Simulation summary

UIr3 (space group Pm-3m), (111) surface, 11.6 Å film by DFT (r2SCAN) => N(E) within ~0.2 eV of E$_{F}$ 1.000 states/eV per atom